First-principles data

Formula  System  Theory  Remark  4th shortest Cu–N interatomic distance [Å]  Spring constant along the line from copper to the 4th closest nitrogen atom [eV/Å²]
hexagonal gallium nitride  Cu at the Ga position (CuGa), neutral, 2 unpaired electrons  HSE  its small supercell probably lowers the symmetry; rough, as its electronic state depends on the k-points  2.00  2.2